Calculated properties

When a Hf-on-Y substitution in cubic yttrium sesquioxide (charge -1, on the Y site with 6 O at 2.25 to 2.33 Å, atom: Y with 6 O at 2.24 to 2.46 Å, 3.5 Å from the defect) is calculated with PBEsol ΔSCF on r2SCAN geometries (remark: such values missed their lab check, which had only other elements), the ΔE_B(Y 3d) relative to the same site in the perfect lattice is -0.91 eV and the Y 3d BE shift referenced to the mean over Y sites in the pristine host is -0.93 eV.
When O on F's site next to Y on Ca's site in CaF2 in Fm-3m (charge 0, atom: Y with 1 O at 2.09 Å and 7 F at 2.31 to 2.46 Å, part of the defect) is calculated with r2SCAN ΔSCF (remark: such values missed their lab check, which had only other elements), the Y 3d core-level shift with respect to Y_Ca in the +1 charge state is -1.68 eV, the initial-state contribution to the Y 3d core-level shift relative to substitutional Y on the Ca site in charge state +1 is -1.41 eV and the final-state contribution to the Y 3d core-level shift relative to Y on the Ca site in charge state +1 is -0.27 eV.